Q: What does transition-state theory on HSE06-D3(BJ)//r2SCAN+rVV10 give for the reaction HfCl4 → HfCl4 (which only trades Cl with the surface, and is left with no bond to it) on β-Si₃N₄(0001) with Cl and NH coverages of 6.0 and 6.0 nm⁻² (1.50 nm² cell, gas at 10 Pa) (remark: r2SCAN+rVV10 missed its lab check on sticking probabilities; a product has no bond to the surface, and might desorb)?
A: The log10 of the reverse rate constant in s⁻¹ (250 °C) is -4.4.

Q: What does transition-state theory on optB88-vdW//r2SCAN+rVV10 give for the reaction NiCp2 → Ni(C5H5)* + C5H5* (NiCp2 = bis(cyclopentadienyl)nickel) on pristine TiN(100) (1.16 nm² cell, gas at 10 Pa) (remark: r2SCAN+rVV10 missed its lab check on sticking probabilities; from a constrained structure, not a true saddle; with estimated vibrations)?
A: The log10 of the reverse rate constant in s⁻¹ (250 °C) is -1.8 and the log10 of the reaction probability per collision (250 °C) is 0.0.

Q: What does transition-state theory on r2SCAN+rVV10 give for the reaction SiC4H11* → C4H9* + SiH* + H* at a full inhibitor layer of butylsilane (bound by SiH3(nBu) → SiC4H11* + ½ H2; 6.1 per nm²) on Cu (111), bare (1.48 nm² cell) (remark: this method missed its lab check on layers' densities and losses; a higher saddle may lie on the way; a surface atom is also pulled from its site; other bonds change too; the products may lie far above their lowest places; with estimated vibrations)?
A: The log10 of the reverse rate constant in s⁻¹ (250 °C) is 5.7.

Task: estimate the transition-state theory on rev-vdW-DF2//r2SCAN+rVV10 result for the reaction [C4H9S]* + HfCl4 → Cl* + [C4H9S]HfCl3* at a full inhibitor layer of butanethiol (bound by BuSH + OH* → C4H9S* + H2O; 5.5 per nm²) on wurtzite-phase ZnO(0001) hydroxylated to a coverage of 5.6 bridge-bonded OH per nm² (1.44 nm² cell, gas at 10 Pa) (remark: not checked against measurements; from a constrained structure, not a true saddle; in the adsorbed product the ligand only bridges to the surface; other bonds change too; the polar slab has an unscreened field; the top may be a constrained point on the way into the layer; the top of the way in, as none of the reaction's own was located; with estimated vibrations).
Answer: log10 of the reverse rate constant in s⁻¹ (250 °C) 0.9

Q: What does transition-state theory on rev-vdW-DF2//r2SCAN+rVV10 give for the reaction O-H* + MoO2Cl2 → O-MoO2Cl* + HCl at a full inhibitor layer of 3-hexyne (bound by hexyne + H* → C6H11*; 2.8 per nm²), less one molecule per cell, on w-CoO(0001) with a bridging OH density of 5.7 × 10¹⁴ cm⁻² (Co native oxide model) (1.40 nm² cell, gas at 10 Pa) (remark: not checked against measurements; other bonds change too; this method nearly closes the oxide's gap; with estimated vibrations)?
A: The log10 of the reverse rate constant in s⁻¹ (400 °C) is 10.1.

Task: estimate the transition-state theory on optB88-vdW//r2SCAN+rVV10 result for the reaction Cl* + HfCp(NMe2)3 → NMe2* + Hf(C5H5)Cl(NMe2)2 (HfCp(NMe2)3 = (cyclopentadienyl)tris(dimethylamido)hafnium) on Si(100)-(2×1), with one Cl on each dimer atom (1.18 nm² cell, gas at 10 Pa) (remark: r2SCAN+rVV10 missed its lab check on sticking probabilities; a lower path may exist).
Answer: log10 of the reverse rate constant in s⁻¹ (250 °C) -6.3 and log10 of the reaction probability per collision (250 °C) -13.0

Task: estimate the transition-state theory on r2SCAN+rVV10 result for the reaction Ru(EtCp)2 → Ru(EtCp)* + EtCp* (Ru(EtCp)2 = bis(ethylcyclopentadienyl)ruthenium) on Rh (111), bare (0.99 nm² cell, gas at 10 Pa) (remark: this method missed its lab check on sticking probabilities; a higher saddle may lie on the way; crowded by its periodic images; r2SCAN+rVV10's magnetism here may be an artefact).
Answer: log10 of the reverse rate constant in s⁻¹ (250 °C) 3.9 and log10 of the reaction probability per collision (250 °C) 0.0

Task: estimate the transition-state theory on optB88-vdW//r2SCAN+rVV10 result for the reaction Ru(tmm)(CO)3 → Ru(tmm)(CO)2* + CO (Ru(tmm)(CO)3 = tricarbonyl(trimethylenemethane)ruthenium) at a full inhibitor layer of aniline (bound by aniline + OH* → C6H6N* + H2O; 2.7 per nm²), less one molecule per cell, on amorphous MoO₃ surface bearing 4.1 OH groups per square nanometer, a model of the native oxide on Mo metal (1.46 nm² cell, gas at 10 Pa) (remark: not checked against measurements; a structure isn't fully relaxed; from a constrained structure, not a true saddle; one patch of a glass that a learned potential made; with estimated vibrations).
Answer: log10 of the reverse rate constant in s⁻¹ (250 °C) 5.4

Q: What does transition-state theory on rev-vdW-DF2//r2SCAN+rVV10 give for the reaction Ru(chd)(cymene·H)* + H2 → RuH(chd)* + cymene·H2 (with further changes of bonds) on amorphous WO3 with 4.1 OH per nm² (a model of tungsten's native oxide), carrying the product of O-H* + Ru(cymene)(chd) → O-Ru(chd)(cymene·H)* (1.46 nm² cell, gas at 10 Pa) (remark: not checked against measurements; a lower path may exist; one patch of a glass that a learned potential made; other bonds change too)?
A: The log10 of the reverse rate constant in s⁻¹ (250 °C) is 4.2.

Q: What does transition-state theory on HSE06-D3(BJ)//r2SCAN+rVV10 give for the reaction O-H* + Ru(acac)2(CO)2 → O-Ru(acac)(CO)2* + Hacac (Ru(acac)2(CO)2 = bis(acetylacetonato)dicarbonylruthenium) at a full inhibitor layer of (dimethylamino)trimethylsilane (bound by SiMe3(NMe2) + H* → SiC3H9* + C2H7N; 2.8 per nm²), less one molecule per cell, on amorphous SiO₂ with 4.1 OH/nm² (1.45 nm² cell, gas at 10 Pa) (remark: not checked against measurements; from a constrained structure, not a true saddle; one patch of a glass that a learned potential made; the slab has a lower form; the top may be a constrained point on the way into the layer; with estimated vibrations)?
A: The log10 of the reverse rate constant in s⁻¹ (250 °C) is 11.1 and the log10 of the reaction probability per collision (250 °C) is -11.1.

Q: What does transition-state theory on HSE06-D3(BJ)//r2SCAN+rVV10 give for the reaction O-H* + Hf(OtBu)4 → O-Hf(OtBu)3* + tBuOH (Hf(OtBu)4 = tetrakis(tert-butoxo)hafnium) at a full inhibitor layer of (dimethylamino)trimethylsilane (bound by SiMe3(NMe2) + H* → SiC3H9* + C2H7N; 2.5 per nm²) on amorphous HfO₂ with 6.7 OH/nm² (1.19 nm² cell, gas at 10 Pa) (remark: not checked against measurements; a surface atom is drawn up, over an unknown barrier; an unconfirmed saddle; one patch of a glass that a learned potential made; the top may be a constrained point on the way into the layer; with estimated vibrations)?
A: The log10 of the reverse rate constant in s⁻¹ (250 °C) is 11.0 and the log10 of the reaction probability per collision (250 °C) is -15.7.

Task: estimate the transition-state theory on ωB97M-V//r2SCAN+rVV10 result for the reaction O-H* + MoO2(acac)2 → O-MoO2(acac)* + Hacac (MoO2(acac)2 = bis(acetylacetonato)dioxomolybdenum) on hydroxylated m-ZrO₂(1̄11) with 4.5 bridging OH/nm² (1.33 nm² cell, gas at 10 Pa) (remark: r2SCAN+rVV10 missed its lab check on sticking probabilities; with estimated vibrations).
Answer: log10 of the reverse rate constant in s⁻¹ (250 °C) -3.3 and log10 of the reaction probability per collision (250 °C) 0.0

Q: What does transition-state theory on r2SCAN+rVV10 give for the reaction MoO2(acac)2 → C10H13MoO6* + H* (by C-H scission; MoO2(acac)2 = bis(acetylacetonato)dioxomolybdenum) on bare Ru(0001) (1.57 nm² cell, gas at 10 Pa) (remark: this method missed its lab check on sticking probabilities; a structure isn't fully relaxed)?
A: The log10 of the reverse rate constant in s⁻¹ (250 °C) is 4.2 and the log10 of the reaction probability per collision (250 °C) is 0.0.

Q: What does transition-state theory on optB88-vdW//r2SCAN+rVV10 give for the reaction MoO2Cl2 → MoO2Cl* + Cl* at a full inhibitor layer of pyridine (bound by pyridine → C5H4N* + ½ H2; 4.2 per nm²) on Pt (111), bare (1.67 nm² cell, gas at 10 Pa) (remark: not checked against measurements; from a constrained structure, not a true saddle; the inhibitors move aside, over an unknown barrier; the top may be a constrained point on the way into the layer; with estimated vibrations)?
A: The log10 of the reverse rate constant in s⁻¹ (400 °C) is 9.7.

Q: What does transition-state theory on optB88-vdW//r2SCAN+rVV10 give for the reaction MoF6 → MoF5* + F* at a full inhibitor layer of butanethiol (bound by BuSH → C4H9S* + ½ H2; 6.1 per nm²) on W (110), bare (1.48 nm² cell, gas at 10 Pa) (remark: not checked against measurements; each molecule is taken to wait as the bound ion; from a constrained structure, not a true saddle; other bonds change too; the inhibitors move aside, over an unknown barrier; the top may be a constrained point on the way into the layer; with estimated vibrations)?
A: The log10 of the reverse rate constant in s⁻¹ (400 °C) is -1.9 and the log10 of the reaction probability per collision (400 °C) is -9.1.

Q: What does transition-state theory on rev-vdW-DF2//r2SCAN+rVV10 give for the reaction O-H* + Mo(NtBu)2(NMe2)2 → O-Mo(NtBu)2(NMe2)* + HNMe2 (Mo(NtBu)2(NMe2)2 = bis(tert-butylimido)bis(dimethylamido)molybdenum) on Ru(0001) surface covered by disordered RuO₂ with 3.8 OH/nm² (Ru native-oxide model) (1.57 nm² cell, gas at 10 Pa) (remark: this method missed its lab check on sticking probabilities; a lower path may exist; its electronic state is in doubt; one patch of a glass that a learned potential made)?
A: The log10 of the reverse rate constant in s⁻¹ (250 °C) is 10.5 and the log10 of the reaction probability per collision (250 °C) is 0.0.

Task: estimate the transition-state theory on rev-vdW-DF2//r2SCAN+rVV10 result for the reaction Mo(PhEt)(PhEt·H)* + H2 → MoH(PhEt)* + PhEt·H2 on amorphous Ta₂O₅ carrying chemisorbed O-Mo(PhEt)(PhEt·H)* (from Mo(PhEt)2 + O-H*, H added to one PhEt), 4.7 OH per nm² (1.27 nm² cell, gas at 10 Pa) (remark: not checked against measurements; a lower path may exist; a structure isn't fully relaxed; one patch of a glass that a learned potential made; the precursor's own reaction is doubtful; the reference surface isn't in its lowest form; the saddle may be that of another motion; the slab has a lower form; the surface rearranged as it relaxed).
Answer: log10 of the reverse rate constant in s⁻¹ (250 °C) 11.6 and log10 of the reaction probability per collision (250 °C) -7.5

Q: What does transition-state theory on rev-vdW-DF2//r2SCAN+rVV10 give for the reaction Ru(EtCp)2 → C14H17Ru* + H* (by C-H scission; Ru(EtCp)2 = bis(ethylcyclopentadienyl)ruthenium) at a full inhibitor layer of (dimethylamino)trimethylsilane (bound by SiMe3(NMe2) → SiC4H12N* + CH3*; 1.1 per nm²) on pristine W-terminated WC(0001) surface (0.88 nm² cell, gas at 10 Pa) (remark: not checked against measurements; an unconfirmed saddle; with estimated vibrations)?
A: The log10 of the reverse rate constant in s⁻¹ (250 °C) is 3.9 and the log10 of the reaction probability per collision (250 °C) is -1.7.

Task: estimate the transition-state theory on optB88-vdW//r2SCAN+rVV10 result for the reaction MoO2Cl2 → MoO2Cl* + Cl* at a full inhibitor layer of butanethiol (bound by BuSH → C4H9S* + ½ H2; 5.7 per nm²), less one molecule per cell, on Ir (111), bare (1.59 nm² cell, gas at 10 Pa) (remark: not checked against measurements; from a constrained structure, not a true saddle; the top may be a constrained point on the way into the layer; with estimated vibrations).
Answer: log10 of the reverse rate constant in s⁻¹ (400 °C) 4.4

Q: What does transition-state theory on r2SCAN+rVV10 give for the reaction MoCl5 → MoCl4* + Cl* at a full inhibitor layer of 3-hexyne (bound by hexyne → C6H9* + ½ H2; 3.2 per nm²) on bare cubic TaN(100), distorted (1.54 nm² cell, gas at 10 Pa) (remark: not checked against measurements; each molecule is taken to wait as the bound ion; from a constrained structure, not a true saddle; the ideal slab's distortion is peculiar to this cell; the inhibitors move aside, over an unknown barrier; the top may be a constrained point on the way into the layer; with estimated vibrations)?
A: The log10 of the reverse rate constant in s⁻¹ (400 °C) is 11.1.

Q: What does transition-state theory on rev-vdW-DF2//r2SCAN+rVV10 give for the reaction MoOCl4 → MoOCl3* + Cl* on amorphous InGaZnO₄ with 6.9 OH/nm² (1.16 nm² cell, gas at 10 Pa) (remark: this method missed its lab check on sticking probabilities; a higher saddle may lie on the way; one patch of a glass that a learned potential made; other bonds change too; the slab has a lower form)?
A: The log10 of the reverse rate constant in s⁻¹ (250 °C) is 11.1.

Task: estimate the transition-state theory on optB88-vdW//r2SCAN+rVV10 result for the reaction C5H7O2* + H2O → Hacac + OH* at a full inhibitor layer of acetylacetone (enol) (bound by Hacac → C5H7O2* + H*; 2.6 per nm²) on bare C54-TiSi2(001) (1.57 nm² cell, gas at 10 Pa) (remark: r2SCAN+rVV10 missed its lab check on layers' densities and losses; a structure isn't fully relaxed; the slab has a lower form).
Answer: log10 of the reverse rate constant in s⁻¹ (250 °C) 10.3, Arrhenius activation energy of desorption of the gaseous product (250 °C) 1.65 eV and log10 of the rate constant of desorption of the gaseous product in s⁻¹ (250 °C) 2.2

Task: estimate the transition-state theory on ωB97M-V//r2SCAN+rVV10 result for the reaction [C6H6N]* + HfCl4 → Cl* + [C6H6N]HfCl3 at a full inhibitor layer of aniline (bound by aniline + OH* → C6H6N* + H2O; 3.3 per nm²) on (0001) facet of hexagonal La₂O₃ bearing 10.0 hydroxyl (OH) groups per square nanometer (1.20 nm² cell, gas at 10 Pa) (remark: not checked against measurements; from a constrained structure, not a true saddle; in the adsorbed product the ligand only bridges to the surface; other bonds change too; the constraint may raise the top; the products lie above the transition state; the slab has a lower form; the surface has many forms, and lower ones may exist; with estimated vibrations).
Answer: log10 of the reverse rate constant in s⁻¹ (250 °C) 6.7

Task: estimate the transition-state theory on optB88-vdW//r2SCAN+rVV10 result for the reaction Mo(CO)6 → Mo(CO)5* + CO* at a full inhibitor layer of butanethiol (bound by BuSH → C4H9S* + ½ H2; 5.9 per nm²) on bare Mo(110) (1.54 nm² cell, gas at 10 Pa) (remark: not checked against measurements; a higher saddle may lie on the way; from a constrained structure, not a true saddle; other bonds change too; the inhibitors move aside, over an unknown barrier; the top is only an upper limit; the top may be a constrained point on the way into the layer; with estimated vibrations).
Answer: log10 of the reverse rate constant in s⁻¹ (250 °C) -8.6